DFT results

[DFT (PBE)] scandium hafnium zirconium oxide Sc4HfZrO10 (Amm2) (remark: doubtful: it includes the strain energy of another functional's geometry): enthalpy of formation = -3.6 eV atom⁻¹